crystal	space group	case	method	remark	¹⁴N HFC principal value Aii (lowest in magnitude) [MHz]	intermediate-magnitude principal value of the ¹⁴N hyperfine tensor [MHz]	largest-magnitude principal value of the ¹⁴N hyperfine tensor [MHz]	core polarisation term of the ¹⁴N isotropic HFCC [MHz]
GaN	-	rhodium on the gallium site (Rh(Ga)), charge 0, spin 1, about C3v symmetry, nucleus: N with 4 Ga at 1.94 to 1.95 Å, 4.93 Å from the atom with the most spin, mean of 6 alike	HSE	-	1.55	1.56	2.50	-0.25
beta-Si₃N₄	-	silver on the silicon site (Ag(Si)), charge 0, spin 3/2, about Cs symmetry, nucleus: N with 2 Si at 1.73 Å and 1 Ag at 1.97 Å, with the most spin	HSE	-	3.95	22.4	26.1	-13.4
α-Al₂O₃	-	calcium–nitrogen defect pair (Ca(Al)–N(O)), charge -1, spin 1/2, about C1 symmetry, nucleus: N with 3 Al at 1.86 to 1.96 Å and 1 Ca at 2.31 Å, part of the defect and with the most spin	HSE	-	-18.0	-18.3	100	-38.7
c-BN	-	carbon–sulfur defect pair (C(N)–S(N)), charge +1, spin 1/2, about Cs symmetry, nucleus: N with 4 B at 1.55 to 1.58 Å, 2.56 Å from the atom with the most spin	HSE	-	3.65	3.68	16.0	-3.78
AlN	-	titanium–zinc defect pair (Ti(Al)–Zn(Al)), charge -1, spin 1/2, about Cs symmetry, nucleus: N with 2 Al at 1.84 Å, 1 Ti at 1.90 Å and 1 Zn at 2.05 Å, 1.9 Å from the atom with the most spin	HSE	-	-3.17	-3.27	-4.48	1.18
InGaZnO₄	P2/m	nitrogen–nitrogen defect pair (N(O)–N(O)), Ga and Zn ordered in rows, charge -1, spin 1/2, on the O site with 2 Ga and 2 Zn at a mean 2.03 Å and the O site with 2 Ga and 2 Zn at a mean 2.03 Å, about C1 symmetry, nucleus: N with 2 Ga at 1.91 to 1.94 Å and 1 Zn at 1.98 Å, part of the defect and with the most spin	HSE	-	-8.11	-8.27	108	-39.8
diamond (C)	-	aluminum–nitrogen defect pair (Al(C)–N(C)), charge +1, spin 1/2, about Cs symmetry, nucleus: N with 3 C at 1.50 to 1.51 Å and 1 Al at 1.76 Å, part of the defect, 2.9 Å from the atom with the most spin	HSE	probably depends on the cell's size	-0.52	-1.33	-1.46	-0.21
monoclinic HfO₂	P2₁/c	titanium–nitrogen defect pair (Ti(Hf)–Nᵢ), charge +2, spin 1/2, about C1 symmetry, nucleus: N with 2 O at 1.35 to 1.36 Å, 3 Hf at 2.43 to 2.93 Å and 1 Ti at 2.59 Å, part of the defect and with the most spin	HSE	-	1.61	3.38	131	-42.2